B2 VRu (Pm-3m, cubic), (110) slab, 6.3 Å film by HSE12s → density of states N(E) averaged over approximately E_F ± 0.2 eV 0.561 states/eV per atom
rhombohedral Ca2RhAl3 (R-3m, rhombohedral), neutral Rh_Al, 24-atom cell by DFT-LDA → density of states N(E) averaged over approximately E_F ± 0.4 eV 0.570 states/eV per atom
monoclinic ordered Mg0.4Cd0.4Hg0.2Te (C2, monoclinic) by hybrid DFT (HSE06) → computed largest gap near E_F 1.838 eV, computed energy separation between the highest filled and lowest empty states 1.838 eV
Ag2HgSnS2Te2 (C2), P substituting for S, 1 in 8 by hybrid DFT (HSE06) → computed largest gap near E_F 0.270 eV, computed energy separation between the highest filled and lowest empty states 0.000 eV
Ti4BiN2S (P-6m2), (11-20) surface, 4.8 Å film by DFT (PBEsol) → density of states N(E) averaged over approximately E_F ± 0.2 eV 0.796 states/eV per atom
cubic Ti3Cu2O (P4_132, cubic) by DFT-LDA (remark: doubtful: it includes the strain energy of another functional's geometry) → enthalpy of formation -1.2 eV/atom
rhombohedral Al5B2N7 (R3m, rhombohedral), C_N (site 5 of 7), 3.57% C by PBE0 → computed largest gap near E_F 2.449 eV, computed energy separation between the highest filled and lowest empty states 0.000 eV, total spin moment per cell 1 Bohr magnetons, largest local magnetic moment (spin contribution) 0.316 Bohr magnetons
orthorhombic Zr5C4N (Immm, orthorhombic), (010) slab, 9.3 Å film by DFT (r2SCAN) → E_vac − E_F 3.4 eV
rhombohedral Ti2SbTe2 (R-3m, rhombohedral), isolated sheet, 1 layer by HSE06+D3(BJ) → computed E_gap 0.0 eV
monoclinic In2Ga3Al2N7 (Cm, monoclinic), neutral V_N (next to 3 Ga and 1 In), 42-atom cell, from the pure elements by DFT (r2SCAN) → formation energy 3.3 eV
Hf2FePtSb2 (I-42d), (110) surface, 8.8 Å film by DFT (r2SCAN) (remark: doubtful: the gap is so narrow that the bands may be crossed or inverted) → computed lowest direct bandgap 0.204 eV
Mg8PdAu2 (Immm), (001) surface, 6.2 Å film by DFT-LDA → E_vac − E_F 3.5 eV
orthorhombic U2PdS4 (Fdd2, orthorhombic), Cu_Pd, 1 in 4 by DFT (PBEsol) → a-axis lattice constant 10.39 Å, unit-cell edge length b 13.01 Å, length of lattice vector c 8.054 Å, average distance from the dopant site to its 4 nearest neighbors 2.328 Å, per-atom volume change ΔV/V_0 0.043 %
Mg2AuAg (P4/mmm), Cd substituting for Mg, 1 in 16 by BLYP → density of states N(E) averaged over approximately E_F ± 0.4 eV 0.276 states/eV per atom
tetragonal ordered Y4Ge2.5Sn0.5 (I-4, tetragonal) by hybrid DFT (HSE06) → density of states N(E) averaged over approximately E_F ± 0.4 eV 0.342 states/eV per atom, polycrystalline shear modulus in the Voigt-Reuss-Hill approximation 45.24 GPa, VRH-averaged elastic modulus E 111.5 GPa, stiffness matrix element C11 148.8 GPa, stiffness matrix element C12 28.12 GPa, stiffness matrix element C13 28.82 GPa
trigonal CaZnIn (P31m, trigonal) by DFT-LDA → density of states N(E) averaged over approximately E_F ± 0.4 eV 0.584 states/eV per atom
θ-Al2O3 (C2/m), (100) surface, 17.2 Å film by DFT (r2SCAN) → mean NN distance 1.783 Å, slab thickness d between the centres of the outermost atoms 15.33 Å, min. internuclear distance 1.744 Å
tetragonal Au2Ag2SnBi (I4mm, tetragonal), (100) slab, 6.2 Å film by DFT (PBEsol) (remark: doubtful) → density of states N(E) averaged over approximately E_F ± 0.2 eV 0.261 states/eV per atom
tetragonal CrGeO4 (I4_1md, tetragonal), (110) slab, 8.8 Å film by N12 → magnetic moment per atom 0.3 μ_B/atom
triclinic Pb3Sn2HgSe6 (P-1, triclinic) by DFT (PBEsol) → a-axis lattice constant 4.237 Å, unit-cell edge length b 8.441 Å, length of lattice vector c 9.464 Å
RuAsSe (P21/c), (100) surface, 11.2 Å film by HISS (remark: doubtful: it includes the strain energy of another functional's geometry) → surface energy per unit area 1.3 J/m^2
monoclinic YLuSc2InN5 (C2, monoclinic) by hybrid DFT (HSE06) → mean bond length at the Y site for 6-fold coordination 2.373 Å, mean bond length at the Lu site for 6-fold coordination 2.344 Å
orthorhombic Pd6Au5Al (Immm, orthorhombic), (001) slab, 18.7 Å film by hybrid DFT (HSE06) → density of states N(E) averaged over approximately E_F ± 0.2 eV 0.204 states/eV per atom
IrRh2CoAl4 (R-3m), (11-20) surface, 4.2 Å film by hybrid DFT (HSE06) → density of states N(E) averaged over approximately E_F ± 0.2 eV 0.376 states/eV per atom, spin polarization near the Fermi level 12.53 %, largest local magnetic moment (spin contribution) 1.882 Bohr magnetons
Mg6SeS5 (Pm) by DFT (PBEsol) → enthalpy of formation -1.4 eV/atom
orthorhombic MnS (Cmc2_1, orthorhombic), Cl_S, 1 in 16 by DFT (PBEsol) → substitution energy 0.9 eV
Cd5S3Te2 (Cm), As substituting for S (site 2 of 3), 1 in 9 by DFT (r2SCAN) (remark: doubtful: the moment doesn't fit the electron count, so bands are partly filled on this k-mesh) → total spin moment per cell 0.555 Bohr magnetons, largest local magnetic moment (spin contribution) 0.146 Bohr magnetons
Rb2OsCl4Br2 (I4/mmm), (100) surface, 10.7 Å film by DFT (r2SCAN) → mean NN distance 2.628 Å, slab thickness d between the centres of the outermost atoms 10.49 Å, min. internuclear distance 2.322 Å
tetragonal ordered Mg0.5Zn0.5Sc (P4mm, tetragonal), (110) slab, 11.1 Å film by DFT (r2SCAN) → E_vac − E_F 3.4 eV
orthorhombic HoSI (Pmmn, orthorhombic) by HISS → largest local magnetic moment (spin contribution) 3.999 Bohr magnetons
rhombohedral ordered Ba0.5Sr0.5F (R-3m, rhombohedral), (11-20) slab, 11.0 Å film by DFT (PBEsol) → surface energy per unit area 0.4 J/m^2
monoclinic MnFe3Co (Cm, monoclinic) by MEAM (force field) (remark: without LO-TO splitting) → top zone-centre optical mode 279 1/cm